Calculated properties

Calculations on cubic MgAg$_{2}$In (Fm$\bar{3}$m) with PBEsol yield a N(E) within ~0.2 eV of E$_{F}$ of 0.205 states/eV per atom and a mean magnitude of the group velocity on the Fermi surface of 14.12 10⁵ m/s.